First-principles data

With MACE-MPA-0 (machine-learned potential), we obtain for NbRuRhCu (Pmmm) a Voigt–Reuss–Hill shear modulus of 100.9 GPa, a modulus of elasticity (Hill average) of 267.7 GPa, a ν_VRH of 0.326, a polycrystalline longitudinal sound velocity of 6.117 km/s, an aggregate shear-wave velocity V_S of 3.107 km/s and a θ_D from elastic constants of 427.0 K. Calculations on Sr2SiO4 (strontium orthosilicate) (I4/mmm, tetragonal) (lattice fixed to that of Ca2SiO4) with RS-DDH yield a calculated band gap of 6.49 eV. Calculations on TeSe3O12 (P2) with HSE06 hybrid DFT yield a calculated band gap of 2.85 eV. Calculations on Cd1 Mg2 Se5 Zn2 (Imm2, orthorhombic) with DFT (PBEsol) yield a static dielectric constant ε_0 of 9.2. Calculations on ZrNi2Si2 (I4/mmm) (-2.25% biaxial strain in the (110) plane, other dimensions held) with GAM yield a DOS near E_F (about ±0.2 eV) of 0.574 states/eV per atom, an E_strain of 24.42 meV atom⁻¹ and a half-trace of the in-plane stress tensor (compression negative) of -13.38 GPa. With HISS, we obtain for Al4 Au1 Zn1 (I41/amd, tetragonal) a calculated band gap of 0.00 eV. Calculations on As2 S6 Ti1 (R3, rhombohedral) (+1.5% (0001) biaxial strain) with rVV10 (remark: without LO-TO splitting) yield an ω_max(Γ) of 361 cm-1. Calculations on Ge1 O2 Si1 Sr6 (Imm2, orthorhombic) (pressurized to 2 GPa) with HISS yield a volume of 24.5 A^3/atom. Calculations on Ge1 Si1 Ta1 (P4/mmm, tetragonal) with r2SCAN meta-GGA yield a product of resistivity and electron mean free path along the c direction of 18.30 10⁻¹⁶ Ω m². Calculations on Mg1 Te2 Zn1 (P-4m2, tetragonal) ((2,2) superlattice) with r2SCAN meta-GGA yield a directionally averaged lattice thermal conductivity κ_L at 300 K of 10.87 W m⁻¹ K⁻¹, a lattice thermal conductivity κ_⊥ (normal to c) at 300 K of 11.72 W m⁻¹ K⁻¹, a κ_L along the c axis at 300 K of 9.155 W m⁻¹ K⁻¹ and a direction-averaged lattice contribution to the thermal conductivity at 300 K with every element isotopically pure of 11.26 W m⁻¹ K⁻¹. With r2SCAN meta-GGA, we obtain for Al2 In1 N1 P2 (I-4m2, tetragonal) a calculated minimum vertical band gap of 0.683 eV. With r2SCAN meta-GGA, we obtain for Cu2GeS3 (Imm2) (+2.4% uniaxial strain along [001], other dimensions held) a lowest zone-center optical phonon frequency (negative if imaginary) of 69.89 cm-1.